Computed values

## amorphous Ta77Ge23 oxide
r2SCAN+rVV10 results
remark: a learned potential made the glass
mass density ρ_m: 6.655 g cm⁻³
E-modulus: 86.5 GPa
mean number of nearest neighbours around a cation: 5.28
mean bond length ⟨d⟩: 1.914 Å
energy of formation: -2.76 eV per atom

## glassy aluminum magnesium oxide (Mg/(Al+Mg) = 0.1)
r2SCAN with HSE06's shift results
remark: a learned potential made the glass
calculated E_Tauc: 5.30 eV
index of refraction at 633 nm: 1.676

## amorphous Ti59Hf21Sr13Ta7 oxide
r2SCAN+rVV10 results
remark: a learned potential made the glass
mass density ρ_m: 5.455 g cm⁻³
E-modulus: 103 GPa
mean number of nearest neighbours around a cation: 5.99
mean bond length ⟨d⟩: 2.085 Å
energy of formation: -3.41 eV per atom

## glassy HfSiScOx (Hf:Si:Sc = 56:29:15)
r2SCAN+rVV10 results
remark: a learned potential made the glass
mass density ρ_m: 6.502 g cm⁻³
E-modulus: 119 GPa
mean number of nearest neighbours around a cation: 5.50
mean bond length ⟨d⟩: 2.000 Å
energy of formation: -3.49 eV per atom

## amorphous Si46N34C20 at 2.736 g/cm³
r2SCAN with HSE06's shift results
remark: a learned potential made the glass; this method failed a lab check: refractive index
index of refraction at 633 nm: 2.372

## glassy Sb–Te (56 at.% Sb and 44 at.% Te)
r2SCAN+rVV10 results
remark: a learned potential made the glass
mass density ρ_m: 5.978 g cm⁻³
E-modulus: 23.4 GPa
mean coordination number ⟨r⟩: 2.78
energy of formation: 0.0426 eV per atom

## amorphous Hf31Y29La26Si14 oxide
r2SCAN results
remark: a learned potential made the glass
dielectric constant κ (static): 19.0

## amorphous Si80B20 oxynitride with 29% N
r2SCAN+rVV10 results
remark: a learned potential made the glass
mass density ρ_m: 2.376 g cm⁻³
E-modulus: 95.0 GPa
mean number of nearest neighbours around a cation: 3.76
mean bond length ⟨d⟩: 1.622 Å
energy of formation: -2.25 eV per atom